[DFT-HSE06] diamond cubic elemental silicon (space group No. 227), substitutional S impurity neighboring a H interstitial, charge 0, spin 1/2, about C3v symmetry, nucleus: S with 3 Si at 2.33 to 2.34 Å, part of the defect, 2.33 Å from the atom with the most spin (remark: the cell is far too small for this state; the isotropic part lacks core polarization): ³³S A-tensor eigenvalue with the smallest absolute value = 169 MHz, intermediate-magnitude principal value of the ³³S hyperfine tensor = 169 MHz, largest-magnitude principal value of the ³³S hyperfine tensor = 178 MHz
[DFT-HSE06] B4 zinc monoxide, substitutional S impurity at the O site neighboring a Zn monovacancy, charge +1, spin 1/2, about C1 symmetry, nucleus: S with 1 O at 1.63 Å and 2 Zn at 2.42 to 2.69 Å, part of the defect and with the most spin (remark: the isotropic part lacks core polarization): ³³S A-tensor eigenvalue with the smallest absolute value = 47.6 MHz, intermediate-magnitude principal value of the ³³S hyperfine tensor = 51.6 MHz, largest-magnitude principal value of the ³³S hyperfine tensor = 203 MHz